Calculated properties

an isolated pair of neutral N and Cr atoms (lowest electronic state found, head-on collision, by centre-of-mass energy) was studied in scalar-relativistic PBE0 (remark: not checked against measurements), where its distance of closest approach r$_{0}$ at E = 1000 eV equals 0.350 angstrom and its distance of closest approach r$_{0}$ at E = 3000 eV equals 0.2165 angstrom.
Within RPBE, O$_{2}$ on clean CoSi$_{2}$(111) with a Si-Co-Si trilayer termination (coverage 0.91 per nm², reacted: split into 2 × O (on Si), 1 O-O bond opened) (remark: not checked against measurements; other products may be lower) is found to have an energy of reactive adsorption from the gas phase, negative for exothermic adsorption of -4.79 eV.